Calculated properties

r²SCAN+rVV10 with HSE06 band edges gives F-43m BeTe(111)B on P63/mmc InSe(0001) a valence offset (film less substrate) of 1.06 eV and a conduction offset (film less substrate) of 2.32 eV.
r²SCAN+rVV10 gives the single-layer phosphorene/Ca2N interface (remark: the sheet didn't stay whole) a unrelaxed work of separation of 1.92 J/m², a spacing of 2.64 Å, a work function of the contact of 3.59 eV and a change of vacuum level on adding the sheet of 0.683 eV.